formula	symmetry	case	method	remark	ionization potential [eV]
Pt2S3Se	Cm	sheet, 2 layers	r²SCAN+D3(BJ)	doubtful	6.1
CdSbO2Cl	P21/m, #11	(110) slab, film 13.2 angstroms in thickness	r²SCAN	-	6.5